Simulation summary

- ZrTaNb2N4 (P3m1), Ti substituting for Ta, 1 in 4: PET-OMat-S (machine-learned potential) substitution energy -1.1 eV